compound & space group & case & functional & remark & result & measured \\
\hline
AgBr2Hg & R3m & - & PET-MAD-S 1.6 (machine-learned potential) & doubtful: it relaxed to a cell whose proportions differ from the given one's by over 8% & cell volume per atom 33 Å³/atom & - \\
β-tin Si & I41/amd & +2.4% uniaxial strain along [110] & RPBE & - & DOS within ~0.2 eV of E_F 0.367 states/eV per atom; average Fermi velocity 12.63 10⁵ m/s; stress along the uniaxial loading direction (positive for tension) 3.619 GPa & - \\
ordered Si0.5Ge0.5 & Cm & - & Tersoff (force field) & - & cell volume per atom 22 Å³/atom & - \\
ordered W0.75Mo0.25S0.5Se1.5 & Pm & ε_[010] = -1.5%, uniaxial & PET-MAD-S 1.6+D3(BJ) (machine-learned potential) & - & E_strain 2.591 meV/atom; stress along the uniaxial loading direction (positive for tension) -2.858 GPa & - \\
cobalt aluminide (CoAl) & Pm-3m & lattice fixed to that of RuAl & WC & - & DOS within ~0.2 eV of E_F 0.563 states/eV per atom; average Fermi velocity 2.461 10⁵ m/s; maximum local spin moment 0.000 μB & - \\
ZrWC & Ima2 & - & PET-OMAD-S (machine-learned potential) & - & bulk elastic modulus 246 GPa & - \\
TaSiC2 & P3m1 & - & DFT (LDA) & - & cell volume per atom 12 Å³/atom & - \\
ordered MnSe0.5Te0.5 & P-6m2 & - & optB88-vdW & - & net magnetic moment μ 0.0 μB per atom & - \\
LiNbO3-type magnesium metasilicate & - & - & DFT-PBE & - & unit-cell parameter a 4.877 Å; length of lattice vector c 12.57 Å; crystal density 3.863 g/cm^3; average nearest-neighbor distance ⟨d_NN⟩ 1.820 Å; shortest O–X distance (X in the first shell) 1.771 Å; longest O–neighbour distance in the first coordination sphere 2.138 Å & MgSiO3 (enstatite, Pbca): density 3.2 g/cm³ (approximate value) \\
ordered Sc0.25Ga0.25Al0.5N & P-42m & +0.75% shear, axes [001] and [100] & DFT-PBE & - & CBM effective mass 0.31 m₀ & - \\
NaLiNb2S6 & R3 & - & PBE+D2 & - & calculated E_g^dir 1.079 eV & - \\
AsAuCa2 & Fm-3m & (110) biaxial strain, ε = +3% & DFT-r2SCAN & - & cell volume per atom 25 Å³/atom & - \\